Calculated properties

Task: estimate the r2SCAN result for trigonal Cs3Sr2CaF9 (space group P-3m1, trigonal).
Answer: mean electron effective mass 0.47 electron masses

Task: estimate the r2SCAN result for YRhCu2 (space group I4/mmm).
Answer: quadrupole coupling size (Cu) 3.36 MHz and highest NQR line (Cu) 1.68 MHz